Simulation summary

rev-vdW-DF2 run on clean Ni(111), ordered monolayer of the amine C8H19N (R-NH2 → RNH2*, R = octyl), Γ = 4.81 molecules nm⁻², 1/cell (remark: not checked against measurements; uncertain by about 0.2 μB) finished: change in slab spin moment due to the molecular overlayer (ferromagnetic state) = -0.2 μB per molecule
rev-vdW-DF2 run on bare Co(0001), ordered monolayer of the carboxylic acid C12H25NO2 (R-COOH → RCOO* + ½ H2, R = 11-aminoundecyl), 4.76 molecules per nm², 1 per cell (remark: not checked against measurements; uncertain by about 0.2 μB) finished: change in slab spin moment due to the molecular overlayer (ferromagnetic state) = 0.0 μB per molecule